[DFT-LDA] BaZn in Cmcm (remark: doubtful: it relaxed to a cell whose proportions differ from the given one's by over 8%): volume = 29.2 Å³/atom
[MVS] PtBiTe in Pmn21, +2.4% [001] uniaxial strain: density of states within about 0.2 eV of the Fermi level = 0.539 states/eV per atom
[r2SCAN+D3(BJ)] B2PAs in P-4m2, at 16 GPa: volume = 11.5 Å³/atom
[r2SCAN meta-GGA] NbV2Au9 in P-3m1: density of states within about 0.4 eV of the Fermi level = 0.801 states/eV per atom, spin polarisation near the Fermi level = 35.91 %, highest zone-centre vibration of the computed cell = 177.5 cm⁻¹, largest spin moment on one atom = 2.852 μB
[r2SCAN meta-GGA] SrNbO2 in R-3m: formation energy = -2.17 eV/atom
[DFT (PBEsol)] Mo4Ni3 in P6/mmm (remark: without LO-TO splitting): highest zone-center phonon = 376 cm-1
[WC] Sc2Cu2GeSn in P3m1: calculated band gap = 0.00 eV
[DFT (PBEsol)] WMo2 in P4/mmm, fixed TaMo2 cell: resistivity at 300 K = 6.9 μΩ cm